First-principles data

The (100) surface plane of orthorhombic Au-Ag compound Au2Ag (Cmcm) (film thickness 8.2 Å) was studied in PET-OMAD-S (machine-learned potential), where its surface energy σ equals 1.2 J/m².

The (11-20) surface plane of trigonal La-Zn-In compound La3ZnIn2 (P-3m1) (film thickness 8.1 Å) was studied in r²SCAN+SOC (remark: doubtful: it includes the strain energy of another functional's geometry), where its surface energy σ equals 0.8 J/m².